{"compound": "monoclinic Pt₅S₆Tl₂", "space_group": "#14", "method": "r2SCAN meta-GGA", "ΔE(VB1–VB2) [eV]": 0.00}